First-principles data

When AuCuSb [F-43m] is calculated with r2SCAN, the E_form is 0.03 eV/atom. When K2AlP2S7 [C2/m] is calculated with r²SCAN+rVV10, the K 3p electron count per atom (filled states) is 6.0, the centroid of the occupied K 3p PDOS (E_VBM = 0) is -13.02 eV, the Al 3p electron count per atom (filled states) is 1.7, the P 3p electron count per atom (filled states) is 2.9, the S 3p electron count per atom (filled states) is 4.7 and the centroid of the occupied S 3p PDOS (E_VBM = 0) is -2.45 eV. We ran r2SCAN on MoMnP [P-62m] and found that its maximum sphere-projected spin moment is 2.53 μB. We ran r²SCAN + spin-orbit coupling on PdS6Br2 [P-1] and found that its energy separation of the spin-split valence bands is 0.00 meV, its k-linear spin-splitting coefficient of the valence band is 0.00 eV Å, its conduction-band spin splitting is 0.00 meV and its CB spin-splitting coefficient α is 0.00 eV Å. We ran r²SCAN+rVV10 on RbPaOSe2 [P21/m] and found that its energy above the convex hull is 62 meV atom⁻¹, its cohesive energy Ec is 5.38 eV/atom, its mass density is 5.55 g/cm^3 and its spin-orbit-corrected formation energy per atom is -2.196 eV/atom. When CdSr3F8 [I4/mmm] is calculated with r2SCAN, the splitting of the top two valence bands is 0.00 eV. We ran r²SCAN+rVV10 on C9H10ClCuNO3P [P-1] and found that its first-neighbor distance r(H–O) is 0.99 Å, its first-neighbor distance r(H–C) is 1.08 Å, its first-neighbor distance r(N–C) is 1.15 Å, its first-neighbor distance r(C–O) is 1.22 Å, its C–C nearest-neighbor distance is 1.38 Å and its first-neighbor distance r(C–P) is 1.72 Å. We ran r²SCAN+rVV10 on InYS3 [P2_1/m] and found that its modulus of elasticity in shear is 15.7 GPa, its E-modulus is 41.7 GPa, its Poisson's ratio σ is 0.32, its mass density is 3.65 g/cm^3, its K is 38.4 GPa and its universal anisotropy factor AU is 1.3.